DFT results

When WFe2 in Fd-3m is calculated with DFT (r2SCAN), the formation energy from the elements is 0.14 eV atom⁻¹. We ran hybrid DFT (HSE06) on tetragonal Li3InAl2Se6 in I-4 and found that its formation energy from the elements is -1.16 eV atom⁻¹. When Si3As4 in P63/m is calculated with DFT-PBEsol, the formation energy from the elements is 0.21 eV atom⁻¹. We ran PET-MAD-S 1.6 (machine-learned potential) on Hf2TaN2 in R-3m and found that its formation energy from the elements is -1.24 eV atom⁻¹.